Calculated properties

With r2SCAN+rVV10, we obtain for the reaction SiHCl3 → SiHCl2* + Cl* (opening one of the surface's Si-O bonds) on amorphous SiO2 after drying, with exposed, strained Si and a free OH coverage of 1.4 per nm² (1.45 nm² of surface per supercell) (remark: one patch of a glass that a learned potential made; the slab has a lower form) a dTS(Si–O) of the bond formed in the reaction of 2.23 Å, a dTS(Cl–Si) of the bond formed in the reaction of 2.32 Å, a dTS(Si–Cl) of the bond cleaved in the reaction of 2.16 Å, a dTS(O–Si) of the bond cleaved in the reaction of 1.79 Å, a lower bound for the imaginary normal-mode frequency of the first-order saddle point of 91 cm⁻¹ and a ZPE contribution to the energy of the transition state measured from the separated reactants of 0.01 eV.